Calculated properties

r2SCAN+rVV10 run on hydrogen-terminated germanium (111) with one Ge-H bond per top-layer atom, etch step (*Ge)SiBr3 + HCl(g) → *GeH + SiBr3Cl(g) (HCl breaking the last Si-Ge back bond), in-plane cell area of 1.25 nm² finished: Si-Cl distance at the transition state (a bond that the reaction forms) = 2.71 Å, Ge-H distance at the transition state (a bond that the reaction forms) = 1.96 Å, Cl-H distance at the transition state (a bond that the reaction breaks) = 1.77 Å, Si-Ge distance at the transition state (a bond that the reaction breaks) = 2.91 Å, lower bound on the transition state's imaginary frequency = 812 cm-1